Computed values

Crystal, System, Functional, Remark, Result
adsorbed SiF4 on Ir(100), -, optB88-vdW//rev-vdW-DF2, the same calculation in rev-vdW-DF2 missed its lab check on binding energies, harmonic free energy of adsorption at 10 Pa and 200 °C 0.78 eV; harmonic free energy of adsorption at 10 Pa and 300 °C 0.99 eV; harmonic free energy of adsorption at 10 Pa and 400 °C 1.20 eV
Co(acac)3 adsorbed on Co/Si-terminated CoSi2(110), acac: acetylacetonate, rev-vdW-DF2, this method missed its lab check on binding energies, harmonic free energy of adsorption at 10 Pa and 200 °C -0.15 eV; harmonic free energy of adsorption at 10 Pa and 300 °C 0.24 eV; harmonic free energy of adsorption at 10 Pa and 400 °C 0.62 eV
adsorbed Mo(C6H6)2 on silicon-terminated MoSi2(10-11) (hexagonal polymorph), -, rev-vdW-DF2, this method missed its lab check on binding energies, harmonic free energy of adsorption at 10 Pa and 200 °C 0.08 eV
AlCl3 adsorbed on Al-terminated NiAl(100), -, optB88-vdW//rev-vdW-DF2, the same calculation in rev-vdW-DF2 missed its lab check on binding energies, harmonic free energy of adsorption at 10 Pa and 200 °C -1.55 eV; harmonic free energy of adsorption at 10 Pa and 300 °C -1.31 eV; harmonic free energy of adsorption at 10 Pa and 400 °C -1.06 eV